First-principles data

r2SCAN gives orthorhombic LaPr₂N₃ in No. 71 a b-axis hole effective mass of 0.29 m₀, a hole effective mass along the a axis of 0.37 m₀ and an effective mass of holes in the c direction of 0.39 m₀.

r2SCAN+rVV10 predicts that BaPb2(CO3)2F2 in R-3m has a mh (∥ ab) of 0.93 m₀.

r2SCAN predicts that orthorhombic La₂CuInS₅ in No. 36 has a hole effective mass along the a axis of 0.40 m₀, an effective mass of holes in the c direction of 1.3 m₀ and a b-axis hole effective mass of 22 m₀.

r2SCAN predicts that tetragonal HoOCl in No. 129 has a mh (∥ ab) of 1.3 m₀ and an effective mass of holes in the c direction of 2.9 m₀.